DFT results

a-InGaO (In:Ga = 2:1), O atom (bonded to 3 In and 1 Ga; 3.82 Å from the defect) at an O vacancy (charge 0; the missing O was bonded to 1 In and 2 Ga; nearest metals Ga at 1.7 Å, Ga at 2.0 Å, In at 2.4 Å, In at 2.9 Å and Ga at 3.7 Å) by HSE06 on r²SCAN geometries (remark: such values missed their lab check; a learned potential made the glass; it may ionize in a larger cell) → nuclear quadrupole coupling constant C_Q of ¹⁷O 2.62 MHz
a-InGaO (In:Ga = 3:1), O atom (bonded to 3 In and 1 Ga at 1.88 to 2.28 Å), defect-free, quenched sample 6 by r2SCAN (remark: such values missed their lab check; a learned potential made the glass) → nuclear quadrupole coupling constant C_Q of ¹⁷O -3.37 MHz, electric-field-gradient (EFG) asymmetry η 0.48
a-GaZnO (Ga:Zn = 5:1), O atom (bonded to 3 Ga; 3.09 Å from the defect) at an O vacancy (charge +2; the missing O was bonded to 3 Ga and 1 Zn; nearest metals Ga at 1.9 Å, Ga at 2.3 Å, Zn at 2.5 Å, Ga at 2.8 Å and Ga at 3.0 Å) by LAK on r²SCAN geometries (remark: such values missed their lab check; a learned potential made the glass; includes a lasting rearrangement of the glass) → nuclear quadrupole coupling constant C_Q of ¹⁷O 6.17 MHz
amorphous mixed oxide of indium, gallium and zinc in the atomic proportions 3:2:1, O atom (bonded to 3 In and 1 Zn; 2.85 Å from the defect) at an O vacancy holding one H (charge +1; as H on metal; the missing O was bonded to 2 In, 1 Ga and 1 Zn; nearest metals In at 2.0 Å, In at 2.1 Å, Ga at 2.7 Å, Zn at 2.9 Å and Zn at 3.0 Å) by LAK on r²SCAN geometries (remark: such values missed their lab check; a learned potential made the glass) → nuclear quadrupole coupling constant C_Q of ¹⁷O -2.66 MHz
In₂O₃ (amorphous), O atom (bonded to 3 In; 3.60 Å from the defect) at an O vacancy holding one H (charge +1; as H on metal; the missing O was bonded to 4 In; nearest metals In at 2.2 Å, In at 2.3 Å, In at 2.3 Å, In at 2.6 Å and In at 3.9 Å) by HSE06 on r²SCAN geometries (remark: such values missed their lab check; a learned potential made the glass) → nuclear quadrupole coupling constant C_Q of ¹⁷O 5.30 MHz
amorphous mixed oxide of indium, gallium and zinc in the atomic proportions 1:1:4, O atom (bonded to 2 In and 2 Zn; 3.45 Å from the defect) at an O vacancy holding one H (charge +1; as H on metal; the missing O was bonded to 1 In and 3 Zn; nearest metals Zn at 1.8 Å, Zn at 1.8 Å, Zn at 2.0 Å, In at 2.4 Å and Ga at 3.6 Å) by r2SCAN (remark: such values missed their lab check; a learned potential made the glass; the sign means little, as η is near 1) → nuclear quadrupole coupling constant C_Q of ¹⁷O -2.69 MHz, electric-field-gradient (EFG) asymmetry η 0.94
amorphous In-Ga oxide (In:Ga = 1:5), O atom (bonded to 3 Ga; 3.18 Å from the defect) at an O vacancy (charge +2; the missing O was bonded to 3 Ga; nearest metals Ga at 2.1 Å, Ga at 2.5 Å, Ga at 2.8 Å, Ga at 3.1 Å and Ga at 3.2 Å) by LAK on r²SCAN geometries (remark: such values missed their lab check; a learned potential made the glass) → nuclear quadrupole coupling constant C_Q of ¹⁷O 5.00 MHz
a-InZnO (In:Zn = 1:2), O atom (neighbours Zn at 2.07 Å (which has 4 O), Zn at 2.12 Å (4 O), In at 2.16 Å (5 O), In at 2.20 Å (5 O); 3.0 Å from the defect) at an O vacancy holding one H (charge +1; as H on metal; the missing O was bonded to 1 In and 3 Zn; nearest metals Zn at 1.9 Å, Zn at 2.0 Å, In at 2.3 Å, Zn at 2.6 Å and Zn at 3.4 Å) by r2SCAN (remark: such values missed their lab check; a learned potential made the glass) → nuclear quadrupole coupling constant C_Q of ¹⁷O -3.09 MHz, electric-field-gradient (EFG) asymmetry η 0.37